Computed values

the reaction RhH(CO)2* + H* → Rh(CO)2* + H2* on Al/Rh-terminated RhAl(110) by optB88-vdW//rev-vdW-DF2 (remark: the same calculation in rev-vdW-DF2 missed its lab check) → activation barrier from the separately adsorbed reactants 1.92 eV
Langmuir–Hinshelwood step MoO2I2* + H* → MoO2I* + HI* on the (110) surface of Mo precovered with 10.7 H per nm², 1.12 nm² cell by rev-vdW-DF2 (remark: this method missed its lab check on clean surfaces' barriers; it may split as it lands; only an estimate, as no saddle converged) → activation barrier from the separately adsorbed reactants 2.39 eV
cyclo[CCH2CH2CH(O)CHCH2CH2CH]* + O* → cyclo[CCH(O)CH2CH2CCHCH2CH2]* + OH* on Rh(211) by r2SCAN+rVV10//rev-vdW-DF2 (remark: the same calculation in rev-vdW-DF2 missed its lab check; the slab's lower magnetic state isn't used) → activation barrier from the separately adsorbed reactants 1.42 eV
reaction cod* + O* → cyclo[CCH2CH2CHCHCH2CH2CH]* + OH* on Ir(111), cod: 1,5-cyclooctadiene by optB88-vdW//rev-vdW-DF2 (remark: the same calculation in rev-vdW-DF2 missed its lab check) → activation barrier from the separately adsorbed reactants 1.01 eV
the reaction Mo((CH3)3CN)2(N(CH3)2)(NH)* + H* → Mo((CH3)3CN)2(NH)* + HN(CH3)2* on Mo/N-terminated β-Mo2N(001) by rev-vdW-DF2 (remark: this method missed its lab check; the program warned about an electronic state; the saddle is only one stage's, and another may be higher; DFT didn't follow the whole path) → activation barrier from the separately adsorbed reactants 1.64 eV
the reaction NH2* + O* → NH* + OH* on Si-terminated NiSi2(111) by RPBE//rev-vdW-DF2 → activation barrier from the separately adsorbed reactants 0.47 eV
surface step Mo(OH)* + H* → Mo* + H2O* over Si-terminated MoSi2(112) (tetragonal phase) by r2SCAN+rVV10//rev-vdW-DF2 (remark: the same calculation in rev-vdW-DF2 missed its lab check; the saddle is only one stage's, and another may be higher; DFT didn't follow the whole path) → activation barrier from the separately adsorbed reactants 1.81 eV
reaction Ru(C2H5)Cp(CO)2* + O* → Ru(C2H4)Cp(CO)2* + OH* on Ru(0001) precovered with 5.0 O per nm², 1.59 nm² cell by r2SCAN+rVV10//rev-vdW-DF2 (remark: the same calculation in rev-vdW-DF2 missed its lab check on clean surfaces' barriers) → activation barrier from the separately adsorbed reactants 1.58 eV
reaction cod* + O* → cyclo[CH2CH2CHCHCH2CHCHCH]* + OH* on Cu(111), cod: 1,5-cyclooctadiene by rev-vdW-DF2 (remark: this method missed its lab check) → activation barrier from the separately adsorbed reactants 0.58 eV
surface step Al(CH3)2Cl* + TaCl5* → Al(CH3)2Cl2* + TaCl4* on the aluminum-terminated (110) face of Al3Ta by RPBE//rev-vdW-DF2 (remark: further bonds break past the saddle) → activation barrier from the separately adsorbed reactants 0.82 eV
H2O* + Cl* → HCl* + OH* step on the (110) surface of CoAl with mixed Al/Co termination by rev-vdW-DF2 (remark: this method missed its lab check) → activation barrier from the separately adsorbed reactants 1.02 eV
reaction Ni(tmeda)Cl2* + SiH3* → Ni(tmeda)Cl* + SiH3Cl* on Ni-terminated δ-Ni2Si(100) (axes b < a < c), tmeda: tetramethylethylenediamine by r2SCAN+rVV10//rev-vdW-DF2 (remark: the same calculation in rev-vdW-DF2 missed its lab check) → activation barrier from the separately adsorbed reactants 1.17 eV
elementary step CH3CH(CH)NC(CH3)O* + O* → CH3CH(C)NC(CH3)O* + OH* on Co(0001) by rev-vdW-DF2 (remark: this method missed its lab check) → activation barrier from the separately adsorbed reactants 1.22 eV
reaction Co(EtCp)2* + H* → Co(EtCp)* + EtCpH* on Si-terminated CoSi2(111), EtCpH: 1-ethylcyclopentadiene by rev-vdW-DF2 (remark: this method missed its lab check; the path may rise further; only an estimate, as no saddle converged) → activation barrier from the separately adsorbed reactants 2.23 eV
conversion of Al(N(CH3)2)3* and Ti(CH3)Cl3* to Al(N(CH3)2)3Cl* and Ti(CH3)Cl2* on aluminum-terminated γ-TiAl(110) by r2SCAN+rVV10//rev-vdW-DF2 (remark: the same calculation in rev-vdW-DF2 missed its lab check; the slab's lower magnetic state isn't used) → activation barrier from the separately adsorbed reactants 1.28 eV
surface step RuF5* + AlH2* → RuF4* + AlH2F* on the aluminum-terminated (100) face of RuAl by RPBE//rev-vdW-DF2 → activation barrier from the separately adsorbed reactants 0.91 eV
the reaction TaCp(CO)4* + H* → Ta(CO)4* + CpH* on Si-terminated TaSi2(10-12) by optB88-vdW//rev-vdW-DF2 (remark: the same calculation in rev-vdW-DF2 missed its lab check; the surface itself rearranges; a lower path, on which other bonds change too, may exist; DFT didn't follow the whole path) → activation barrier from the separately adsorbed reactants 1.57 eV
surface reaction HCl* + O* → OH* + Cl* on the Ni/Si-terminated NiSi(111) surface by RPBE//rev-vdW-DF2 → activation barrier from the separately adsorbed reactants 0.14 eV
reaction TiNBr* + H* → TiN* + HBr* on N/Ti-terminated TiN(100) by optB88-vdW//rev-vdW-DF2 (remark: the same calculation in rev-vdW-DF2 missed its lab check; freeing the products takes more than this barrier; only an estimate, as no saddle converged; a reactant or product has no intact minimum) → activation barrier from the separately adsorbed reactants 2.18 eV
surface reaction TiI4* + Al* → TiI3* + AlI* on the Al-terminated Al3Ti(110) surface by RPBE//rev-vdW-DF2 → activation barrier from the separately adsorbed reactants 0.29 eV